Calculated properties

r2SCAN meta-GGA gives NbCuAl$_2$ (P4/mmm) an a-axis length of 3.961 Å and a unit-cell parameter c of 3.764 Å.
r2SCAN meta-GGA predicts that W substituting for Hf in HfNi2Si2 (I4/mmm) (1 in 9) has an a-axis length of 3.696 Å, a unit-cell parameter c of 9.672 Å, a mean dopant-site bond length (CN = 16) of 2.930 Å and an atomic volume change ΔΩ/Ω$_0$ of -1.030 %.
r2SCAN meta-GGA gives In incorporated on the Ca sublattice (8-fold site) in Ca$_4$IrO$_6$ (R-3c) (1 in 16) an a-axis length of 9.373 Å, a unit-cell parameter c of 11.10 Å, a mean dopant-site bond length (CN = 8) of 2.457 Å and an atomic volume change ΔΩ/Ω$_0$ of -0.060 %.
r2SCAN meta-GGA gives Ba2Ga3Al (Fmmm) an a-axis length of 8.884 Å, a unit-cell edge length b of 10.34 Å and a unit-cell parameter c of 15.38 Å.
DFT (PBEsol) predicts that Nb incorporated on the Al sublattice in CsCl-type iron monoaluminide (1 in 16) has an a-axis length of 2.856 Å, a mean dopant-site bond length (CN = 8) of 2.510 Å and an atomic volume change ΔΩ/Ω$_0$ of 1.206 %.
r2SCAN meta-GGA predicts that Te incorporated on the As sublattice (site 4 of 4) in GaAl$_4$PAs$_4$ (Cm) (1 in 16) has an a-axis length of 20.77 Å, a unit-cell edge length b of 4.010 Å, a unit-cell parameter c of 5.643 Å, a mean dopant-site bond length (CN = 4) of 2.690 Å and an atomic volume change ΔΩ/Ω$_0$ of 1.099 %.
r2SCAN meta-GGA gives thallium nickelate (TlNiO$_3$) (Pnma) an a-axis length of 5.351 Å, a unit-cell edge length b of 7.568 Å, a unit-cell parameter c of 5.238 Å, a theoretical density of 9.742 g/cc, an average nearest-neighbour interatomic distance of 2.004 Å and a smallest interatomic separation of 1.943 Å.
DFT (PBEsol) gives Zr incorporated on the Al sublattice (4-fold site) in brownmillerite-type C2A (1 in 8) an a-axis length of 14.84 Å, a unit-cell edge length b of 5.349 Å, a unit-cell parameter c of 5.241 Å, a mean dopant-site bond length (CN = 4) of 1.995 Å and an atomic volume change ΔΩ/Ω$_0$ of 2.887 %.
DFT (PBEsol) gives I incorporated on the Se sublattice in CsCo$_2$Se$_2$ (I4/mmm) (1 in 10) an a-axis length of 3.865 Å, a unit-cell parameter c of 14.34 Å, a mean dopant-site bond length (CN = 4) of 2.531 Å and an atomic volume change ΔΩ/Ω$_0$ of 2.428 %.
DFT (PBEsol) predicts that S incorporated on the N sublattice (4-fold site) in beta-diuranium trinitride (1 in 18) has an a-axis length of 3.708 Å, a unit-cell parameter c of 5.677 Å, a mean dopant-site bond length (CN = 4) of 2.477 Å and an atomic volume change ΔΩ/Ω$_0$ of 2.874 %.
r2SCAN meta-GGA predicts that Se incorporated on the Te sublattice in BaLaTe$_2$ (R-3m) (1 in 14) has an a-axis length of 4.706 Å, a unit-cell parameter c of 23.69 Å, a mean dopant-site bond length (CN = 6) of 3.250 Å and an atomic volume change ΔΩ/Ω$_0$ of -1.237 %.
r2SCAN meta-GGA gives Ga incorporated on the Si sublattice in Zn$_2$SnSiAs$_4$ (I-4) (1 in 4) an a-axis length of 5.722 Å, a unit-cell parameter c of 11.46 Å, a mean dopant-site bond length (CN = 4) of 2.446 Å and an atomic volume change ΔΩ/Ω$_0$ of 0.453 %.
rev-vdW-DF2 predicts that Au substituting for Sn in cotunnite-type SnCl2 (Pnma) (1 in 8) has an a-axis length of 7.855 Å, a unit-cell edge length b of 4.252 Å, a unit-cell parameter c of 9.341 Å, a mean dopant-site bond length (CN = 7) of 2.908 Å and an atomic volume change ΔΩ/Ω$_0$ of 0.241 %.
DFT (PBEsol) predicts that HfCrP (P-62m) has an a-axis length of 6.556 Å, a unit-cell parameter c of 3.351 Å, a theoretical density of 10.44 g/cc, an average nearest-neighbour interatomic distance of 2.464 Å and a smallest interatomic separation of 2.335 Å.
r2SCAN meta-GGA predicts that Ca$_2$RhZn$_3$ (R-3m) has an a-axis length of 5.390 Å and a unit-cell parameter c of 13.33 Å.
r2SCAN meta-GGA gives In$_4$Ga$_3$AlAs$_8$ (Pm) an a-axis length of 5.897 Å, a unit-cell edge length b of 4.156 Å and a unit-cell parameter c of 16.64 Å.
r2SCAN meta-GGA gives Ge incorporated on the C sublattice (site 4 of 6) in Zr$_2$Ta$_2$AlC$_3$ (P3m1) (1 in 24) an a-axis length of 3.235 Å, a unit-cell parameter c of 24.93 Å, a mean dopant-site bond length (CN = 6) of 2.457 Å and an atomic volume change ΔΩ/Ω$_0$ of 1.594 %.
r2SCAN meta-GGA gives Sb incorporated on the Se sublattice (site 1 of 2) in ScInSe$_2$ (R3m) (1 in 26) an a-axis length of 3.905 Å and a mean dopant-site bond length (CN = 3) of 3.007 Å.
HSE06 hybrid DFT predicts that Rb$_3$NaAu$_2$BiSb (Pm) has an a-axis length of 6.475 Å, a unit-cell edge length b of 6.686 Å, a unit-cell parameter c of 7.023 Å, a theoretical density of 5.733 g/cc, an average nearest-neighbour interatomic distance of 3.140 Å and a mean interatomic distance between antimony and its 2 nearest neighbouring atoms of 2.659 Å.
HSE06 hybrid DFT gives strontium nitride hydride (Sr$_2$NH) (P-3m1) an a-axis length of 3.721 Å, a unit-cell parameter c of 6.572 Å, a theoretical density of 4.008 g/cc, an average nearest-neighbour interatomic distance of 2.634 Å and a mean interatomic distance between strontium and its 6 nearest neighbouring atoms of 2.712 Å.
HSE06 hybrid DFT predicts that Al incorporated on the Ga sublattice (site 4 of 4) in Ga$_2$PAs (Pmc2$_1$) (12.5% Al) has an a-axis length of 3.943 Å, a unit-cell edge length b of 7.889 Å, a unit-cell parameter c of 11.13 Å, a mean dopant-site bond length (CN = 4) of 2.410 Å and an atomic volume change ΔΩ/Ω$_0$ of 0.053 %.
r2SCAN meta-GGA gives Ti$_2$Fe$_3$Sb$_2$ (R3m) an a-axis length of 4.189 Å and a unit-cell parameter c of 20.37 Å.
r2SCAN meta-GGA predicts that Au incorporated on the Ir sublattice in Hf$_3$Ir$_2$CuAl$_3$ (P31m) (1 in 6) has an a-axis length of 7.129 Å, a unit-cell parameter c of 3.433 Å, a mean dopant-site bond length (CN = 9) of 2.804 Å and an atomic volume change ΔΩ/Ω$_0$ of 1.065 %.
DFT (PBEsol) predicts that vanadium incorporated on the Mn sublattice in MnCoGe (P6$_3$/mmc) (25% V) (remark: doubtful) has an a-axis length of 4.034 Å, a unit-cell parameter c of 5.050 Å, a mean dopant-site bond length (CN = 14) of 2.634 Å and an atomic volume change ΔΩ/Ω$_0$ of 1.230 %.